Task: estimate the r²SCAN+U result for the chromium ruthenium oxide CrRuO4 in #13.
Answer: energy of formation -1.70 eV per atom

Task: estimate the r²SCAN result for SrCrCoPdP3 in Pnma.
Answer: energy of formation -0.70 eV per atom

Q: What does r²SCAN+rVV10 give for MnNi2Bi intermetallic in #53?
A: The energy of formation is -0.12 eV per atom.

Q: What does r²SCAN give for the lutetium iridium oxide LuIrO4 in #14?
A: The energy of formation is -2.08 eV per atom.

Task: estimate the r²SCAN result for SrSc2SiO6 in #2.
Answer: energy of formation -3.48 eV per atom

Q: What does r²SCAN give for the titanium ruthenium oxide TiRuO4 in #65?
A: The energy of formation is -2.20 eV per atom.

Q: What does r²SCAN+rVV10 give for Ni2GaAlS5 in Pmc21?
A: The energy of formation is -0.78 eV per atom.

Task: estimate the r²SCAN result for the lanthanum hafnium oxide La2HfO5 in #14.
Answer: energy of formation -3.78 eV per atom

Task: estimate the r²SCAN+rVV10 result for the nickel bismuth sulfide Ni4Bi2S in #2.
Answer: energy of formation -0.12 eV per atom

Task: estimate the r²SCAN result for HfSnF8 in Cmmm.
Answer: energy of formation -3.28 eV per atom

Task: estimate the r²SCAN result for Ti4Cu8Al3Sn intermetallic in #221.
Answer: energy of formation -0.28 eV per atom

Task: estimate the r²SCAN result for the thulium chromium germanide TmCrGe in #139.
Answer: energy of formation -0.63 eV per atom